First-principles data

Task: estimate the HSE06 on r2SCAN geometries result for an O atom (bonded to 2 In and 1 Ga; 3.32 Å from the defect) at an O vacancy holding one H (charge +1; as H on metal; the missing O was bonded to 3 In and 1 Ga; nearest metals Ga at 1.8 Å, In at 2.3 Å, In at 2.4 Å, In at 2.8 Å and In at 3.7 Å) in amorphous In-Ga-O with In:Ga = 3:1 (remark: such values missed their lab check; a learned potential made the glass).
Answer: ¹⁷O quadrupolar coupling constant C_Q 5.51 MHz

Q: What does HSE06 on r2SCAN geometries give for an O atom (of a hydroxyl; neighbours Zn at 1.91 Å (which has 4 O), Zn at 1.95 Å (4 O), Zn at 2.07 Å (4 O); H at 1.017 Å; 1.02 Å from the defect) at interstitial H (charge +1; as a hydroxyl; nearest metals Zn at 2.2 Å, Zn at 2.4 Å, Zn at 2.5 Å, Ga at 2.7 Å and Zn at 2.9 Å) in amorphous Ga-Zn oxide (Ga:Zn = 2:1) (remark: such values missed their lab check; a learned potential made the glass)?
A: The ¹⁷O quadrupolar coupling constant C_Q is -3.39 MHz and the EFG tensor asymmetry is 0.46.

Q: What does LAK on r2SCAN geometries give for an O atom (bonded to 3 In and 1 Ga; 3.51 Å from the defect) at an O vacancy (charge +2; the missing O was bonded to 4 In; nearest metals In at 2.1 Å, In at 2.4 Å, In at 2.6 Å, In at 2.6 Å and Zn at 3.4 Å) in amorphous 10:1:1 indium-gallium-zinc oxide (remark: such values missed their lab check; a learned potential made the glass; the sign means little, as η is near 1)?
A: The ¹⁷O quadrupolar coupling constant C_Q is -2.09 MHz.

Task: estimate the LAK on r2SCAN geometries result for an O atom (bonded to 3 In at 2.08 to 2.12 Å) in amorphous InGaZnO4 with a low mass density of 4.75 g cm⁻³ (non-defective cell, melt-quench realization 6) (remark: such values missed their lab check; a learned potential made the glass).
Answer: ¹⁷O quadrupolar coupling constant C_Q 3.15 MHz

Task: estimate the LAK on r2SCAN geometries result for an O atom (bonded to 1 In, 1 Ga and 1 Zn; 3.02 Å from the defect) at interstitial H (charge -1; as H on metal; nearest metals Zn at 1.6 Å, Zn at 2.0 Å, Zn at 2.5 Å, Zn at 2.7 Å and Zn at 3.1 Å) in amorphous In-Ga-Zn oxide (In:Ga:Zn = 1:1:4) (remark: such values missed their lab check; a learned potential made the glass; usually not the lowest form at this charge).
Answer: ¹⁷O quadrupolar coupling constant C_Q 4.63 MHz

Q: What does HSE06 on r2SCAN geometries give for an O atom (bonded to 2 In and 1 Zn; 2.51 Å from the defect) at an O vacancy (charge +2; the missing O was bonded to 2 In and 2 Ga; nearest metals Ga at 2.3 Å, In at 2.3 Å, Ga at 2.6 Å, In at 2.6 Å and In at 3.4 Å) in amorphous In-Ga-Zn oxide (In:Ga:Zn = 4:2:3) (remark: such values missed their lab check; a learned potential made the glass)?
A: The ¹⁷O quadrupolar coupling constant C_Q is 6.87 MHz.

Task: estimate the HSE06 on r2SCAN geometries result for an O atom (bonded to 2 In, 1 Ga and 1 Zn at 1.87 to 2.54 Å) in amorphous 2:1:1 indium-gallium-zinc oxide (non-defective cell, melt-quench realization 3) (remark: such values missed their lab check; a learned potential made the glass).
Answer: ¹⁷O quadrupolar coupling constant C_Q 3.52 MHz

Q: What does HSE06 on r2SCAN geometries give for an O atom (bonded to 1 In and 2 Ga; 3.06 Å from the defect) at interstitial H (charge -1; as H on metal; nearest metals In at 1.8 Å, Ga at 2.7 Å, In at 2.8 Å, Ga at 2.9 Å and Ga at 3.1 Å) in amorphous In-Ga-O with In:Ga = 1:1 (remark: such values missed their lab check; a learned potential made the glass; usually not the lowest form at this charge)?
A: The ¹⁷O quadrupolar coupling constant C_Q is 5.39 MHz.

Q: What does r2SCAN give for an O atom (bonded to 4 In at 2.09 to 2.45 Å) in amorphous In-Ga-Zn oxide (In:Ga:Zn = 5:1:6) (defect-free, quenched sample 3) (remark: such values missed their lab check; a learned potential made the glass)?
A: The ¹⁷O quadrupolar coupling constant C_Q is -2.49 MHz and the EFG tensor asymmetry is 0.86.

Task: estimate the r2SCAN result for an O atom (bonded to 2 In and 1 Zn; to 2 In and 2 Zn without the defect; 2.90 Å from the defect) at interstitial H (charge -1; as H on metal; nearest metals Zn at 1.5 Å, Zn at 1.9 Å, Zn at 2.3 Å, In at 2.7 Å and Zn at 3.3 Å) in amorphous 2:1:2 indium-gallium-zinc oxide (remark: such values missed their lab check; a learned potential made the glass; usually not the lowest form at this charge; includes a lasting rearrangement of the glass).
Answer: ¹⁷O quadrupolar coupling constant C_Q 3.44 MHz and EFG tensor asymmetry 0.44

Task: estimate the LAK on r2SCAN geometries result for an O atom (bonded to 1 In and 3 Zn at 1.94 to 2.40 Å) in amorphous In-Zn oxide (In:Zn = 1:3) (defect-free, quenched sample 1) (remark: such values missed their lab check; a learned potential made the glass).
Answer: ¹⁷O quadrupolar coupling constant C_Q 4.83 MHz

Task: estimate the LAK on r2SCAN geometries result for an O atom (bonded to 1 Ga and 2 Zn; 3.99 Å from the defect) at an O vacancy holding one H (charge -1; as H on metal; the missing O was bonded to 1 Ga and 2 Zn; nearest metals Zn at 1.8 Å, Zn at 2.1 Å, Zn at 2.7 Å, Zn at 2.7 Å and Ga at 2.9 Å) in amorphous Ga-Zn oxide (Ga:Zn = 1:5) (remark: such values missed their lab check; a learned potential made the glass; metals trap two of the electrons, and in HSE06 such forms are almost never as stable as charge +1).
Answer: ¹⁷O quadrupolar coupling constant C_Q 4.26 MHz